First-principles data

HSE06 gives a monovacancy in diamond cubic Si (charge +1, spin 1/2, about D2d symmetry, nucleus: Si with 4 Si at 2.34 to 2.39 Å, 2.35 Å from the atom with the most spin, mean of 8 alike) (remark: the ground state is unsure; may not be the lowest state of this charge; not fully relaxed; not the lowest state that a search found; the isotropic part lacks core polarization) a ²⁹Si principal hyperfine coupling constant (smallest in magnitude) of -4.33 MHz, a middle principal silicon-29 HFC value by magnitude of -5.28 MHz and a largest-magnitude principal value of the ²⁹Si hyperfine tensor of -12.8 MHz. HSE06 predicts that Ni on Si's site in 4H-SiC (P63mc) (4H polytype, charge -1, spin 3/2, on the hexagonal site of Si, about C3v symmetry, nucleus: Si with 4 C at 1.88 to 1.89 Å, 6.17 Å from the atom with the most spin, mean of 3 alike) (remark: the isotropic part lacks core polarization) has a ²⁹Si principal hyperfine coupling constant (smallest in magnitude) of -1.22 MHz, a middle principal silicon-29 HFC value by magnitude of -1.24 MHz and a largest-magnitude principal value of the ²⁹Si hyperfine tensor of -1.61 MHz. HSE06 gives a pair made of a H interstitial and antisite Si on the N sublattice in β-Si₃N₄ (charge +1, spin 1/2, on the N site with 3 Si at a mean 1.74 Å, about Cs symmetry, nucleus: Si with 4 N at 1.70 to 1.83 Å, 4.62 Å from the atom with the most spin) (remark: this charge is never the stable one; the isotropic part lacks core polarization) a ²⁹Si principal hyperfine coupling constant (smallest in magnitude) of -18.9 MHz, a middle principal silicon-29 HFC value by magnitude of -19.2 MHz and a largest-magnitude principal value of the ²⁹Si hyperfine tensor of -24.1 MHz.